- SiO2(101) (α-cristobalite) with 4.9 F nm⁻², etch step (*O)2SiF2 + F(g) → (*O)SiF3 + *O• (F• breaking the Si-O back bond, from the Si side; once the site has reacted with 1 HF), A = 1.63 nm² per surface cell: RPBE//r²SCAN+rVV10 (remark: r2SCAN+rVV10 missed its lab check on barriers; a barrierless path may exist; semilocal DFT tends to lower or remove radicals' barriers) energy barrier from the adsorbed state 0.01 eV, reverse reaction barrier 0.49 eV, overall activation energy, taken as the largest climb from any state to a later one 0.01 eV